{"formula": "HCl(a) → Cl(a) + H(a) dissociation step on the Ni(111) facet", "xc": "RPBE//rev-vdW-DF2", "remark": "not checked against measurements", "reaction energy relative to isolated adsorbed species, without coadsorbate interactions [eV]": -1.41}
{"formula": "reaction Rh(Cp)* → Rh(cyclo[CCHCHCHCH])* + H* on Al/Rh-terminated RhAl(110) precovered with 4.9 AlCl per nm²", "case": "cell cross-section 1.01 nm^2", "xc": "r2SCAN+rVV10//rev-vdW-DF2", "remark": "this method puts whole depositions too far uphill; an adsorbed state may be short-lived", "reaction energy relative to isolated adsorbed species, without coadsorbate interactions [eV]": 0.75}
{"formula": "decomposition of adsorbed CH2C(O)CHCCCH to adsorbed CH2C(O)CHCC and adsorbed CH on the Rh(100) surface", "xc": "r2SCAN+rVV10//rev-vdW-DF2", "remark": "not checked against measurements", "reaction energy relative to isolated adsorbed species, without coadsorbate interactions [eV]": -0.78}
{"formula": "cyclo[CH2CH2CH2CH2CH]* + * → cyclo[CH2CH2CH2CHCH]* + H* on RuAl(110) (Al/Ru-terminated)", "xc": "RPBE//rev-vdW-DF2", "remark": "not checked against measurements", "reaction energy relative to isolated adsorbed species, without coadsorbate interactions [eV]": -0.39}
{"formula": "reaction Ir(Cp)* + H* → Ir* + CpH* on Ir(100)", "xc": "RPBE//rev-vdW-DF2", "remark": "this method puts whole depositions too far uphill", "reaction energy relative to isolated adsorbed species, without coadsorbate interactions [eV]": 1.05}
{"formula": "β-Si3N4(0001) with 6.0 NH2 and 6.0 NH per nm²", "case": "etch step (*N)2SiF2 + HF(g) + NH3(g) → (*N)SiF3 + *NH + NH3(g) (HF breaking the Si-N back bond, with NH3 as the proton's relay; once the site has reacted with 1 HF; the site also has a dative bond to *NH2), 1.50 nm² cell", "xc": "RPBE//r2SCAN+rVV10", "remark": "not checked against measurements; other bonds change too", "reaction energy from the separated reactants to the separated products, at the best site found [eV]": -1.49}
{"formula": "the reaction Ni(PF3)3* → Ni(PF3)2* + PF3* on Al-terminated NiAl(100)", "xc": "rev-vdW-DF2", "remark": "this method puts whole depositions too far uphill", "reaction energy relative to isolated adsorbed species, without coadsorbate interactions [eV]": -2.35}
{"formula": "SiH2Cl2* → SiHCl2* + H* on δ-Ni2Si(100) (b < a < c), Ni-terminated, 5.7 Cl nm⁻² precoverage", "case": "cell cross-section 1.05 nm^2", "xc": "optB88-vdW//rev-vdW-DF2", "remark": "not checked against measurements; the layer rearranges into a higher form than its reference, and a lower one may exist", "reaction energy relative to isolated adsorbed species, without coadsorbate interactions [eV]": -0.16}